RbLiHgSe2 [I-4m2] by HSE06 (remark: doubtful: it includes the strain energy of another functional's geometry) -> formation energy per atom -1.0 eV per atom
Mo2ReS4Se2 [P3m1] by PBEsol (remark: doubtful: it includes the strain energy of another functional's geometry) -> formation energy per atom -0.7 eV per atom
silver bismuth ditelluride [R-3m], R-3m before relaxation by MS0 -> formation energy per atom -0.1 eV per atom
Hf3PAs [Cmcm] by HSE06 -> formation energy per atom -0.9 eV per atom
Ag2CdGeS3Te [Pm] by r²SCAN -> formation energy per atom -0.4 eV per atom
Fe10SnSi [C2/m] by SevenNet-l3i5 (machine-learned potential) -> formation energy per atom -0.1 eV per atom
beta2-Na2UF6 by SevenNet-0 (machine-learned potential) -> formation energy per atom -3.2 eV per atom
LaCu3O4 [Pm-3n] by mBEEF (remark: doubtful: it includes the strain energy of another functional's geometry) -> formation energy per atom -1.6 eV per atom
NbMoSi2C4 [P3m1] by LDA (remark: doubtful: it includes the strain energy of another functional's geometry) -> formation energy per atom 0.3 eV per atom
Mg2SnZnO4 [P2/m] by MACE-MPA-0 (machine-learned potential) -> formation energy per atom -1.9 eV per atom
BaSrPBr [R3m] by HSE06 -> formation energy per atom -1.8 eV per atom
ZrSnSe2Te2 [P2/m] by LAK (remark: doubtful: it includes the strain energy of another functional's geometry) -> formation energy per atom -0.7 eV per atom
Rb2SCl4Br2 [I4/mmm] by HSE06 -> formation energy per atom -0.9 eV per atom
MgScZr [I4mm] by LDA -> formation energy per atom 0.0 eV per atom
VPtTe4 [P2/m] by rev-vdW-DF2 -> formation energy per atom -0.3 eV per atom
Pb2SeTe [Pmn2_1] by PBEsol (remark: doubtful: it includes the strain energy of another functional's geometry) -> formation energy per atom -0.4 eV per atom
Hf2AlC MAX phase [P6_3/mmc] by N12 -> formation energy per atom -0.8 eV per atom
Cs3MoO3Br3 [R3] by PBEsol -> formation energy per atom -1.9 eV per atom
YCu3P2 [P-3m1] by PET-OMat-S (machine-learned potential) -> formation energy per atom -0.6 eV per atom
HfPd2NiGe2 [P-4m2] by MS1 (remark: doubtful: it includes the strain energy of another functional's geometry) -> formation energy per atom -0.4 eV per atom
Fe2AlSe2 [I4/mmm] by PBEsol -> formation energy per atom 0.0 eV per atom
Y4Ag3Hg [P4/mmm] by HSE06 (remark: doubtful: it includes the strain energy of another functional's geometry) -> formation energy per atom -0.4 eV per atom
zinc fluorogermanate [P-31c] by BEEF-vdW (remark: doubtful: it includes the strain energy of another functional's geometry) -> formation energy per atom -2.4 eV per atom
Ta2RuGe2 [P4/mbm] by LDA -> formation energy per atom -0.2 eV per atom